Simulation summary

r²SCAN predicts that La2Bi7O14 in P1 has a per-atom electron population of the occupied Bi(6p) states of 1.4, a VBM-referenced center of mass of the occupied Bi 6p partial DOS of -3.51 eV, a per-atom electron population of the occupied O(2p) states of 4.9 and a VBM-referenced center of mass of the occupied O 2p partial DOS of -2.46 eV.

r²SCAN gives PdZnAl3 in Cmce a nearest-neighbour Pd–Al distance of 2.48 Å and a nearest-neighbour Zn–Al distance of 2.69 Å.